Computed values

According to HSE06, La2AgCuO2Se2 (Pccm) has an energy of formation of -2.17 eV/atom.
According to r2SCAN, CaPbSiO₅ (C2/c, monoclinic) has a density of 5.67 g/cm³, an energy above competing phases of 25 meV/atom and a cohesive energy of 5.36 eV/atom.
At the r2SCAN+rVV10 level, the (1 1 0) face of La₂O(CO₃)₂ (P4₂/m, tetragonal) shows a surface energy of 0.39 J/m2.
According to r2SCAN, La₃V₂N₆ (I4/mmm, tetragonal) has a density of 6.58 g/cm³, a cohesive energy of 6.07 eV/atom and a states at Fermi level of 0.25 per eV per atom.
According to r2SCAN, CsCu₂PaSe₄ (Amm2, orthorhombic) has an energy of formation of -1.14 eV/atom.
According to r2SCAN, the (0 0 1) face of Zr₂Ru₃In₂ (I4/mmm, tetragonal) has a work function of 3.47 eV.
According to r2SCAN+rVV10, against HSE06's band edges, interstitial hydrogen (Hᵢ) in Ge₃SiTe₄ (Pmn2₁, orthorhombic) has a defect's deepest level, from the nearer band edge of 0.08 eV, a defect's donor level, below the conduction-band bottom of 0.08 eV, a defect's acceptor level, above the valence-band top of 0.41 eV and a formation energy of interstitial H⁺ at the valence-band top of 1.04 eV.
At the r2SCAN level, YCu4Be (P-6m2) shows a volume of 14.0 Å³/atom.
According to r2SCAN, interstitial hydrogen (Hᵢ) in MgGa₂SnN₄ (I-4, tetragonal) (remark: may include the filling of a band) has a binding energy of one added H atom of -1.80 eV.
According to PBEsol, AgNbO3 (R3c) has a bulk modulus of 154 GPa.
At the HSE06 level, BeZnP₄ (Pbca, orthorhombic) shows a computed least direct gap of 1.81 eV.
At the r2SCAN+rVV10 level, the (6 0 -1) face of Cu₃Ga₃Te₄Se₂ (C2, monoclinic) shows a surface energy of 0.56 J/m2.
At the r2SCAN level, the (01-12) face of Cd₉In₁₄GeS₃₂ (R3m, rhombohedral) shows a surface energy of 0.47 J/m2.
At the G0W0 with spin-orbit coupling level, Sn₂TeI₂ (R-3m, rhombohedral) shows a computed band gap of 1.22 eV.
According to r2SCAN, Ag₁₈AuHg₃In₆ (P6₃/m, hexagonal) has a density of 10.84 g/cm³, an energy above competing phases of 30 meV/atom, a cohesive energy of 2.57 eV/atom and a states at Fermi level of 0.30 per eV per atom.
At the r2SCAN level, magnesium antimonide (Mg₃Sb₂) (P-3m1, trigonal) shows a density of 4.02 g/cm³, an energy above competing phases of 21 meV/atom and a cohesive energy of 2.54 eV/atom. In the lab, Mg3Sb2 (P-3m1) shows a density of 4.088 g/cm³ (α).
At the r2SCAN+rVV10 level, CsCuTeS₇ (P-1, triclinic) shows a volume of 28.4 Å³/atom.
According to r2SCAN, over all directions, PbGd₁₅O₂₄ (R-3, rhombohedral) has a mean electron mass of 5.06 m_e.
At the r2SCAN level, LiAlSnF₈ (P-1, triclinic) shows a volume of 14.4 Å³/atom.
At the r2SCAN+rVV10 level, a neutral erbium vacancy defect (Vac_Er) in Er₂RhSi₃ (P6₃/mmc, hexagonal) (remark: 4f moments left out) shows a change of the net moment by a vacancy of 0.00 μB.
According to r2SCAN, CoMnMoN3 (Cm) has a net moment of 0.00 μB/atom.
According to r2SCAN+rVV10, Rb₂TeS (R3m, rhombohedral) has a bulk modulus of 14 GPa.
At the r2SCAN level, Pt2AlSi (Pmn21) shows a net moment of 0.00 μB/atom.
According to the study of doping limits (r2SCAN, against HSE06's band edges), Ra₂SnO₄ (I4/mmm, tetragonal) has a p-type doping limit above the valence-band top of 0.82 eV and a n-type doping limit below the conduction-band bottom of -0.26 eV.